Calculated properties

Ru(0001), with a quarter layer of O in hcp hollows (2×2), C atom (bonded to H, 2 C and Mo; one of 2 alike) of intact adsorbed Mo(C6H6)2, coverage 0.99 per nm²
functional: r2SCAN on r2SCAN+rVV10 geometries
remark: partly dissociated, with a bond stretched by over 18%; at best metastable, as a reacted form is lower; a bond of the surface opens
C Bader charge (ground state): -0.24 e
net Bader charge of the core-ionized carbon atom, core-hole charge included: -1.27 e
adsorbate Bader electron gain in the core-hole state (overstates charge transfer): 0.84
initial-state C 1s CLS range over like atoms (max − min): 0.20 eV

bare monoclinic HfO2(001), C atom (in C4H10Al; bonded to 3 H and C; one of 2 alike) of reacted AlEt3 (split into C4H10Al (on Hf and O) and C2H5 (on Hf)), coverage 0.95 per nm²
functional: r2SCAN on r2SCAN+rVV10 geometries
remark: the surface is metastable, as it has a lower form; other products may be lower
C Bader charge (ground state): 0.08 e
net Bader charge of the core-ionized carbon atom, core-hole charge included: -1.05 e
adsorbate Bader electron gain in the core-hole state (overstates charge transfer): 0.12
initial-state C 1s CLS range over like atoms (max − min): 0.07 eV

(2×2)-O_fcc/Ir(111) at θ_O = 0.25, C atom (bonded to N and 3 C) of intact adsorbed tBuNH2, θ = 0.98 nm⁻²
functional: r2SCAN on r2SCAN+rVV10 geometries
C Bader charge (ground state): 0.34 e
net Bader charge of the core-ionized carbon atom, core-hole charge included: -0.72 e
adsorbate Bader electron gain in the core-hole state (overstates charge transfer): 0.34